monoclinic La2Bi4O9 in C2 / DD-r²SCANH with spin-orbit coupling / theoretical band-gap energy 2.9 eV
rhombohedral NF3 in R3m / DFT-HSE06 / theoretical band-gap energy 9.1 eV
monoclinic Se2S in P21/c / DFT-r2SCAN / theoretical band-gap energy 2.0 eV
rhombohedral MgFe2PdO6 in R3 / r²SCAN+U / theoretical band-gap energy 1.6 eV
tetragonal NaCa2Ga2N2F in P4/nmm / DFT-r2SCAN / theoretical band-gap energy 0.0 eV
Nd3Al5O12 in Ia-3d / DFT-r2SCAN (remark: 4f levels left out) / theoretical band-gap energy 4.3 eV
tetragonal TiZnSb2 in I-42d / r²SCANh / theoretical band-gap energy 1.1 eV
monoclinic Y2WO6 in P2/c / DFT-HSE06 / theoretical band-gap energy 4.9 eV
tetragonal ZnAl2GeN4 in I-42m / DFT-HSE06 / theoretical band-gap energy 4.2 eV
trigonal WAlSi in P3112 / DFT-r2SCAN / theoretical band-gap energy 0.0 eV
rhombohedral ScRh3O6 in R3 / DFT-r2SCAN / theoretical band-gap energy 1.1 eV
monoclinic Sb4SeS6 in P2 / DFT-HSE06 / theoretical band-gap energy 1.3 eV
TiNb2AlB8 in P6/mmm / DFT-r2SCAN / theoretical band-gap energy 0.0 eV
cubic LiTlMg6O8 in Fm-3m / DFT-r2SCAN / theoretical band-gap energy 2.9 eV
triclinic ordered Mg1.5Cd0.5Zn2Si3As6S in P1 / r²SCANh / theoretical band-gap energy 2.4 eV
rhombohedral BiInO3 in R3c / r²SCANh / theoretical band-gap energy 4.3 eV